Crystal	Symmetry	Functional	Bulk modulus [GPa]
TiNbO4	P21	SevenNet-0 (machine-learned potential)	100